Simulation summary

We ran r²SCAN+rVV10 on an inhibitor layer of (dimethylamino)trimethylsilane (bound by SiMe3(NMe2) → SiC5H14N* + ½ H2) on clean (111) surface of copper (A = 1.48 nm², θ = 0.7 molecules nm⁻²) (remark: this layer may not form) and found that its mean interatomic distance of the C-Cu bonds to the surface is 2.21 Å, its mean interatomic distance of the N-Cu bonds to the surface is 2.15 Å, its mean Bader charge of the largest adsorbed fragment of a molecule is -0.23 e and its change in surface dipole moment per simulation cell from the uninhibited surface (positive when its positive end faces outward) is 0.79 e Å.